{"compound": "hydroxylated (0001) surface of wurtzite ZnO with 5.6 bridging OH groups per nm²", "system": "surface Zn atom (bonded to 4 O; 1.3 Å below the adsorbate-free surface's top heavy atom) beside adsorbed atomic O, coverage 0.92 × 10¹⁴ cm⁻²", "method": "PBEsol ΔSCF on r2SCAN+rVV10 geometries", "remark": "the slab has an unscreened polarization field; the slab's own field lowers the top's lines by roughly 0.2 eV against the substrate's; its calibration, in a metal, may not carry over; a bond of the surface opens", "Zn 2p3/2 core-level binding energy (CLBE, from the surface's pre-adsorption vacuum level, aligned to one measured peak) [eV]": 1024.71}